crystal  space group  case  method  result
Fe7Rh intermetallic  Im-3m  Mn incorporated on the Rh sublattice, 1 in 4  PBEsol+DMFT  largest lasting moment of a d shell in the paramagnet 2.099 μB; largest instantaneous moment of a d shell 2.623 μB
Hf2FeCo6  C2/m  -  PBEsol+DMFT  largest lasting moment of a d shell in the paramagnet 1.306 μB; largest instantaneous moment of a d shell 2.106 μB; mass enhancement of the quasiparticles 2.086
PtNi4 intermetallic  I4/m  neutral Pt vacancy, 30-atom cell  PBEsol+DMFT  largest lasting moment of a d shell in the paramagnet 0.431 μB; largest instantaneous moment of a d shell 1.055 μB
manganese aluminum boride MAB phase  -  -  PBEsol+DMFT  largest lasting moment of a d shell in the paramagnet 0.459 μB; largest instantaneous moment of a d shell 1.860 μB